First-principles data

Calculations on an In atom (bonded to 4 O at 1.97 to 2.21 Å) in low-density a-InGaZnO4 (ρ = 5.24 g/cm³) (quenched, defect-free, sample ID 7) with r²SCAN (remark: such values missed their lab check, which had only other elements; a learned potential made the glass; the sign means little, as η is near 1) yield a QCC C_Q for In-115 of -350 MHz and a η (EFG) of 0.99.